First-principles data

Formula, Symmetry, Method, Energy of formation [eV/atom]
HgAg2Pd4Ta2, #8, DFT-PBEsol, -0.2